{"formula": "clean GaN(000-1)-2×2 with Ga adatoms", "case": "reaction NH3(g) → NH2* + H* (dissociative adsorption; NH2 goes to the Ga adatom and H to the N rest atom) at an adatom and the nearest rest atom (bare Ga and bare N), 1.05 nm² cell", "xc": "HSE06-D3(BJ)//r²SCAN+rVV10", "remark": "not checked against measurements", "adsorption energy before reaction, E(adsorbed) − E(separated) [eV]": -1.50, "energy of the product relative to the separated reactants [eV]": -3.01}